crystal  symmetry  system  method  conduction band minimum below the vacuum level [eV]
AgInTe2(11-20) surface  R3m  4.6 Å thick film  PW91  3.85
CsCd4P3(11-20) surface  R-3m  10.9 Å thick film  PW91  3.74
GaAlNP  P3m1  (11-20) surface, 10.6 Å film  LDA  4.91
ZrTiO4  Pc  (010) surface, 14.9 Å film  PBEsol  4.17